Calculated properties

| compound | space group | case | functional | remark | activation energy of diffusion at a fixed vacancy concentration [eV] |
|---|---|---|---|---|---|
| MoC | P-6m2 | Na migration by the vacancy mechanism, on Mo's site, paired with a vacancy of Mo | PBEsol on r2SCAN geometries | the same calculation in r2SCAN missed its lab check | 2.40 |